DFT results

Compound, Space group, Theory, Remark, Result, observed
ZnPtMn2, #99, MACE-MPA-0 (machine-learned potential), not the ground state; doubtful: it relaxed to a cell whose proportions differ from the given one's by over 8%, Voigt–Reuss–Hill shear modulus 42.32 GPa; Hill Young's modulus EH 112.8 GPa; elastic constant C11 133.6 GPa; elastic constant C12 98.19 GPa; elastic constant C13 108.8 GPa; elastic constant C33 117.2 GPa, -
Ga2Al3P4As, R3m, MACE-MPA-0 (machine-learned potential), -, Voigt–Reuss–Hill shear modulus 41.63 GPa; Hill Young's modulus EH 107.9 GPa; elastic constant C11 153.0 GPa; elastic constant C12 61.87 GPa; elastic constant C13 49.90 GPa; elastic constant C33 162.0 GPa, -
In4GaP4As, #160, SevenNet-0 (machine-learned potential), -, Voigt–Reuss–Hill shear modulus 23.93 GPa; Hill Young's modulus EH 62.43 GPa; elastic constant C11 90.29 GPa; elastic constant C12 37.68 GPa; elastic constant C13 33.48 GPa; elastic constant C33 89.80 GPa, -
Sc3V3N8, P-6, PET-OMat-S (machine-learned potential), -, Voigt–Reuss–Hill shear modulus 20.13 GPa; Hill Young's modulus EH 57.30 GPa; elastic constant C11 138.0 GPa; elastic constant C12 119.6 GPa; elastic constant C13 98.05 GPa; elastic constant C33 229.0 GPa, -
NiRhRu2, #156, PET-OMat-S (machine-learned potential), -, Voigt–Reuss–Hill shear modulus 117.9 GPa; Hill Young's modulus EH 305.6 GPa; elastic constant C11 430.8 GPa; elastic constant C12 155.1 GPa; elastic constant C13 159.3 GPa; elastic constant C33 444.3 GPa, -
ZnCdAsI, #156, PBE+D3(BJ), -, Voigt–Reuss–Hill shear modulus 11.94 GPa; Hill Young's modulus EH 31.71 GPa; elastic constant C11 73.23 GPa; elastic constant C12 32.24 GPa; elastic constant C13 9.12 GPa, -
ZrSSe, P2/m, PET-MAD-S 1.6+D3(BJ) (machine-learned potential), -, Voigt–Reuss–Hill shear modulus 23.17 GPa; Hill Young's modulus EH 56.88 GPa, -
Re2AlB2, Cmmm, SevenNet-l3i5 (machine-learned potential), -, Voigt–Reuss–Hill shear modulus 73.47 GPa; Hill Young's modulus EH 193.8 GPa; ν_VRH 0.319; polycrystalline longitudinal sound velocity 4.693 km/s; transverse elastic wave velocity in the polycrystal 2.418 km/s; elastic Debye temperature θD 361.1 K, -
RuTiTa2O8, #10, SevenNet-l3i5 (machine-learned potential), -, Voigt–Reuss–Hill shear modulus 69.26 GPa; Hill Young's modulus EH 188.7 GPa, -
B4P2AsSb, Cm, PET-MAD-S 1.6 (machine-learned potential), -, Voigt–Reuss–Hill shear modulus 120.8 GPa; Hill Young's modulus EH 281.7 GPa; ν_VRH 0.166; empirical-model Hv 18.24 GPa; polycrystalline longitudinal sound velocity 8.109 km/s; transverse elastic wave velocity in the polycrystal 5.130 km/s, -
geikielite (MgTiO3), R-3, DFT-PBE, -, Voigt–Reuss–Hill shear modulus 83.93 GPa; Hill Young's modulus EH 214.4 GPa; elastic constant C11 311.5 GPa; elastic constant C12 131.2 GPa; elastic constant C13 80.23 GPa, -
AlCuLi2N2, #31, PET-MAD-S 1.6 (machine-learned potential), -, Voigt–Reuss–Hill shear modulus 76.22 GPa; Hill Young's modulus EH 189.3 GPa; ν_VRH 0.242; polycrystalline longitudinal sound velocity 7.549 km/s; transverse elastic wave velocity in the polycrystal 4.407 km/s; elastic Debye temperature θD 691.0 K, -
Li4Mg2SiSn, #35, MACE-MPA-0 (machine-learned potential), -, Voigt–Reuss–Hill shear modulus 26.05 GPa; Hill Young's modulus EH 64.13 GPa; ν_VRH 0.231; polycrystalline longitudinal sound velocity 5.324 km/s; transverse elastic wave velocity in the polycrystal 3.149 km/s; elastic Debye temperature θD 399.0 K, -
Ni7Fe, #12, PET-OMat-S (machine-learned potential), -, Voigt–Reuss–Hill shear modulus 96.75 GPa; Hill Young's modulus EH 246.8 GPa, -
AlGa2As3, #156, PET-OMAD-S+D3(BJ) (machine-learned potential), -, Voigt–Reuss–Hill shear modulus 37.10 GPa; Hill Young's modulus EH 94.67 GPa; elastic constant C11 128.4 GPa; elastic constant C12 45.83 GPa; elastic constant C13 36.98 GPa; elastic constant C33 136.8 GPa, -
Sr2RuSnO6, C2/m, SevenNet-l3i5 (machine-learned potential), -, Voigt–Reuss–Hill shear modulus 47.40 GPa; Hill Young's modulus EH 129.1 GPa, -
silver, #225, PET-OMAD-S (machine-learned potential), -, Voigt–Reuss–Hill shear modulus 40.62 GPa; Hill Young's modulus EH 108.8 GPa; elastic constant C11 148.2 GPa; elastic constant C12 94.57 GPa; elastic constant C44 53.69 GPa; ν_VRH 0.339, "shear modulus 28 GPa (approximate), Young's modulus 82.7 GPa (fcc), C11 124 GPa (single crystal, 300 K), C12 93.67 GPa (single crystal, 293 K, adiabatic), C44 46.12 GPa (single crystal, 293 K, adiabatic), Poisson's ratio 0.38 (298 K)"
Ni3CoHf2Si4, #21, MACE-MPA-0 (machine-learned potential), -, Voigt–Reuss–Hill shear modulus 81.85 GPa; Hill Young's modulus EH 211.0 GPa; ν_VRH 0.289; polycrystalline longitudinal sound velocity 5.665 km/s; transverse elastic wave velocity in the polycrystal 3.086 km/s; elastic Debye temperature θD 429.2 K, -
PbAl2SrO6, #123, SevenNet-l3i5 (machine-learned potential), -, Voigt–Reuss–Hill shear modulus 56.77 GPa; Hill Young's modulus EH 152.4 GPa; elastic constant C11 217.3 GPa; elastic constant C12 140.0 GPa; elastic constant C13 124.3 GPa; elastic constant C33 234.4 GPa, -
Ag2Ba2CS, #187, PET-OMAD-S (machine-learned potential), -, Voigt–Reuss–Hill shear modulus 18.55 GPa; Hill Young's modulus EH 49.94 GPa; elastic constant C11 87.92 GPa; elastic constant C12 61.55 GPa; elastic constant C13 33.40 GPa; elastic constant C33 68.37 GPa, -
ScIn3O6, #155, SevenNet-0 (machine-learned potential), -, Voigt–Reuss–Hill shear modulus 56.63 GPa; Hill Young's modulus EH 151.5 GPa; maximum phonon frequency at Γ (simulation cell) 567.6 cm⁻¹; energy per atom referenced to the R3 atomic arrangement -2.091 meV atom⁻¹; ν_VRH 0.338; polycrystalline longitudinal sound velocity 6.104 km/s, -
Zr2Hf4C3N3, #8, MACE-MPA-0 (machine-learned potential), -, Voigt–Reuss–Hill shear modulus 178.1 GPa; Hill Young's modulus EH 437.7 GPa; ν_VRH 0.229; polycrystalline longitudinal sound velocity 6.776 km/s; transverse elastic wave velocity in the polycrystal 4.017 km/s; elastic Debye temperature θD 575.1 K, -
W2MoO9, Cmmm, PET-OMat-S (machine-learned potential), -, Voigt–Reuss–Hill shear modulus 107.5 GPa; Hill Young's modulus EH 264.6 GPa; ν_VRH 0.231; polycrystalline longitudinal sound velocity 7.527 km/s; transverse elastic wave velocity in the polycrystal 4.450 km/s; elastic Debye temperature θD 588.7 K, -
Bi2GaInO6, P-6m2, SevenNet-0+D3(BJ) (machine-learned potential), -, Voigt–Reuss–Hill shear modulus 37.14 GPa; Hill Young's modulus EH 102.5 GPa; elastic constant C11 173.4 GPa; elastic constant C12 126.6 GPa; elastic constant C13 122.7 GPa; elastic constant C33 197.5 GPa, -